Calculated properties

Task: estimate the SevenNet-l3i5 (machine-learned potential) result for GeHfO4 (Cmmm) (uniaxial [001] strain of -0.8%).
Answer: frequency of the lowest Γ-point optical mode (negative values denote imaginary frequencies) 137.8 cm-1